DFT results

crystal; symmetry; case; functional; remark; result
MgO; Fm-3m; Gd on Mg's site, charge +1, no free-carrier scattering; HSE06 (partly with r²SCAN force constants) + T-matrix and Boltzmann transport; "the same calculation in r2SCAN missed its lab check on dopants that give free carriers; the defect's scattering is probably a little low"; "phonon thermal conductivity at 300 K and a defect density of 1 × 10¹⁷ cm⁻³ 54.8 W m-1 K-1; phonon thermal conductivity at 300 K and a defect density of 1 × 10¹⁸ cm⁻³ 54.4 W m-1 K-1; lattice thermal conductivity at 300 K for a defect concentration of 1 × 10¹⁹ cm⁻³ 51.1 W m-1 K-1; κ_latt(300 K) at a defect concentration of 1×10²⁰ cm⁻³ 36.2 W m-1 K-1; kL (300 K, defect conc. 1e21 cm⁻³) 14.0 W m-1 K-1"
the gas-phase dissociation RhF(NH2)⁺ → RhF⁺ + NH2; -; -; ωB97M-V//ωB97X-D3(BJ); "not checked against measurements; a ground state's spin is unsure"; reaction energy for dissociation at 0 K 2.69 eV
iridium (Ir); Fm3̄m, no. 225; H-O pair, with H interstitial and O substituting off-center for Ir,, 108-site supercell, 2.06 Å apart, sharing no host neighbours, H beside 3 Ir, O beside 3 Ir; DFT-r2SCAN; -; "change in relaxation volume upon pair formation -0.4 Å3; maximum host-atom displacement 0.12 Å; net Bader charge of hydrogen -0.04 e; nearest H–Ir separation 1.79 Å; net Bader charge of oxygen -0.81 e; nearest O–Ir separation 1.99 Å"
self-diffusion in bulk Mo; -; -; RPBE; the same calculation in r2SCAN missed its lab check; "migration barrier of the Mo vacancy 1.19 eV; migration barrier of the Mo self-interstitial 0.04 eV"
Li–Os pair (neutral atoms, isolated); -; lowest electronic state found, head-on collision, by centre-of-mass energy; scalar-relativistic r²SCAN; not checked against measurements; "distance of closest approach r0 at E = 300 eV 0.535 Å; distance of closest approach r0 at E = 1000 eV 0.3516 Å; distance of closest approach r0 at E = 3000 eV 0.2206 Å"
elementary step Cu(CH₃C(O)CHC(CH₂)O)* ⟶ Cu* + CH₃C(O)CHC(CH₂)O* on Al-terminated θ-phase CuAl₂(001); -; -; harmonic transition-state theory on optB88-vdW//rev-vdW-DF2; "the same calculation in rev-vdW-DF2 missed its lab check on barriers; the surface itself rearranges"; log10 of the backward rate constant in site⁻¹ s⁻¹ at 300 °C and unit coverages 4.5
trigonal yttrium oxyfluoride; -; substitutional sulfur on the oxygen site (S_O); DFT-r2SCAN; -; "Bader charge of the S atom in charge state -3 -1.32 e; Bader charge of the S atom in charge state -4 -1.33 e"
IGZO (InGaZnO₄); P2/m, no. 10; substitutional platinum on the gallium site (Pt_Ga), Ga and Zn ordered in rows, charge 0, spin 1/2, about Cs symmetry, nucleus: Zn with 4 O at 1.98 to 2.01 Å, 3.11 Å from the atom with the most spin, mean of 2 alike; DFT-HSE06; the isotropic part lacks core polarization; "⁶⁷Zn principal hyperfine coupling constant (smallest in magnitude) -4.87 MHz; zinc-67 hyperfine interaction along the principal axis of intermediate coupling strength -5.31 MHz; ⁶⁷Zn HFC tensor eigenvalue of greatest magnitude -7.46 MHz"